Formula; System; Functional; Remark; Transition-state energy relative to that on the clean surface, both referenced to the gas phase [eV]
reaction Mo((CH3)3CN)2Cl2* → Mo((CH3)3CN)Cl2* + (CH3)3CN* on Mo(110) precovered with 9.1 CO per nm²; cell cross-section 1.75 nm^2; optB88-vdW//rev-vdW-DF2; "the same calculation in rev-vdW-DF2 missed its lab check on clean surfaces' barriers; the barrier may be far too high, as the path may not begin at the reactant's lowest pose; the surface itself rearranges; the layer rearranges into a higher form than its reference, and a lower one may exist; the clean surface was searched harder than the layer; only an estimate, as no saddle converged"; 4.14
reaction Rh(C2H4)2(acac)* → Rh(CH3C(O)CHC(CH2)O)(C2H4)2* + H* on Rh(111) precovered with 15.9 Zn per nm²; 1.57 nm² cell, acac: acetylacetonate; optB88-vdW//rev-vdW-DF2; "the same calculation in rev-vdW-DF2 missed its lab check on clean surfaces' barriers; it binds differently on the clean surface"; 2.43
reaction CH3CH2OH* → CH3CH2O* + H* on Ru(0001) precovered with 0.6 p-cymene per nm²; 1.59 nm² cell, cymene: p-cymene; optB88-vdW//rev-vdW-DF2; "the same calculation in rev-vdW-DF2 missed its lab check on clean surfaces' barriers; the clean surface's cell may differ in width"; -0.14